Calculated properties

Rb2CsKAg4S4 (space group C2/m), +2% biaxial strain in the (100) plane, other dimensions held by r2SCAN => lowest Γ-point phonon frequency excluding acoustic modes (imaginary reported as negative) 44.53 1/cm
rubidium copper sulfide (RbCuS) (space group P6₃/mmc, No. 194) by PET-OMat-S (machine-learned potential) => lowest Γ-point phonon frequency excluding acoustic modes (imaginary reported as negative) 57.10 1/cm
beta′-molybdenum(VI) oxide, (001) in-plane biaxial strain of +1% by r2SCAN => lowest Γ-point phonon frequency excluding acoustic modes (imaginary reported as negative) 35.80 1/cm, ε∞ (isotropic average) 5.378, directionally averaged long-wavelength refractive index 2.319; vs expt.: unstrained MoO3 (Pnma): electronic permittivity 5 (300 K, average over directions), refractive index 2.3
B2 MnNi, +4.5% uniaxial deformation along [001], cell otherwise fixed by r2SCAN => lowest Γ-point phonon frequency excluding acoustic modes (imaginary reported as negative) 238.8 1/cm
S₃Te₂Zn₅ (space group C2, No. 5), uniaxial strain ε = +1.5% along [010] by PET-OMat-S (machine-learned potential) => lowest Γ-point phonon frequency excluding acoustic modes (imaginary reported as negative) 68.99 1/cm
nickel zirconium oxide (NiZrO₃) (space group R3̄, No. 148), (101̄0) biaxial strain, ε∥ = +1.5%, ε⊥ = 0 by HSE06 => lowest Γ-point phonon frequency excluding acoustic modes (imaginary reported as negative) 158.3 1/cm
nickel(II) selenide (space group R3̄m, No. 166) by rVV10 => lowest Γ-point phonon frequency excluding acoustic modes (imaginary reported as negative) 99.50 1/cm
L21 AlCo₂Mn by CHGNet 0.3.0 (machine-learned potential) => lowest Γ-point phonon frequency excluding acoustic modes (imaginary reported as negative) 162.8 1/cm
gallium aluminum nitride (GaAl₄N₅) (space group I4/m, No. 87) by PBEsol => lowest Γ-point phonon frequency excluding acoustic modes (imaginary reported as negative) 236.2 1/cm, ε∞ (isotropic average) 5.612, lattice thermal conductivity (κxx + κyy + κzz)/3 at 300 K 28.11 W/(m·K), lattice thermal conductivity perpendicular to the c axis at 300 K 28.38 W/(m·K), c-axis lattice thermal conductivity at 300 K 27.56 W/(m·K), isotropic average of the lattice thermal conductivity tensor at 300 K in the absence of isotopic disorder 28.28 W/(m·K)
Ge₆SiSn₃ (space group R3m, No. 160) by PBEsol => lowest Γ-point phonon frequency excluding acoustic modes (imaginary reported as negative) 32.85 1/cm
Ba-Au compound Ba₂Au (space group P3̄m1, No. 164) by r2SCAN => lowest Γ-point phonon frequency excluding acoustic modes (imaginary reported as negative) 57.90 1/cm, 300 K lattice-scattering resistivity in the basal plane 37.75 uOhm cm, phonon-limited electrical resistivity ρc at 300 K 31.42 uOhm cm, dimensionless electron–phonon coupling λel-ph 0.309, electron mean free path λ (300 K) 7.917 nm
BaRuZnGe2 (space group I-4m2) by PBEsol => lowest Γ-point phonon frequency excluding acoustic modes (imaginary reported as negative) 87.63 1/cm, 300 K lattice-scattering resistivity in the basal plane 33.94 uOhm cm, phonon-limited electrical resistivity ρc at 300 K 127.9 uOhm cm, dimensionless electron–phonon coupling λel-ph 0.517, electron mean free path λ (300 K) 3.870 nm